Simulation summary

CaIn2Zn3 in No. 123 was studied in LDA (remark: doubtful), where its density of states within about 0.4 eV of the Fermi level equals 0.375 states/eV per atom.

antiperovskite AlNTi3 was studied in HSE06, where its density of states within about 0.4 eV of the Fermi level equals 0.662 states/eV per atom and its highest zone-centre vibration of the computed cell equals 647.2 cm⁻¹.

Within PBEsol, BHf in No. 11 is found to have a density of states within about 0.4 eV of the Fermi level of 0.538 states/eV per atom.

BiCsN in No. 12 was studied in HSE06 (remark: doubtful: it relaxed to a cell whose proportions differ from the given one's by over 8%), where its density of states within about 0.4 eV of the Fermi level equals 0.566 states/eV per atom.